Computed values

Formula  System  Functional  Remark  Result
non-crystalline In–Ga–Zn oxide with [In]:[Ga]:[Zn] = 1:2:1  O atom (bonded to 1 In, 2 Ga and 1 Zn; 2.86 Å from the defect) at an O vacancy (charge +2; the missing O was bonded to 2 Ga and 1 Zn; nearest metals Zn at 2.2 Å, Ga at 2.3 Å, Ga at 2.6 Å, Zn at 3.3 Å and Zn at 3.5 Å)  r2SCAN meta-GGA  such values missed their lab check; a learned potential made the glass  quadrupole coupling C_Q of ¹⁷O -2.26 MHz; field-gradient asymmetry η 0.34
hydroxylated monoclinic HfO2 (-111) facet with 2.3 terminal OH and 2.3 μ-OH groups per nm²  O atom (in C2F3O2; bonded to C, and to Hf of the surface; one of 2 alike) of reacted CF3COOH (split into C2F3O2 (on Hf) and H (on O)), coverage 0.76 per nm²  r2SCAN ΔSCF on r2SCAN+rVV10 geometries  not checked against measurements; other products may be lower  core-level O 1s binding-energy shift (relative to O bonded to C in gaseous CF3COOH) -1.77 eV; initial-state part of the O 1s shift (relative to O bonded to C in gaseous CF3COOH) 0.12 eV; final-state (screening) part of the O 1s shift (relative to O bonded to C in gaseous CF3COOH) -1.89 eV